According to ωB97X-D3(BJ), gaseous IrI3 (name: iridium triiodide) (remark: a ground state's spin is unsure) has a r(Ir-I) (center to ligand) of 2.462 Å and a ∠I–Ir–I of 103 degrees.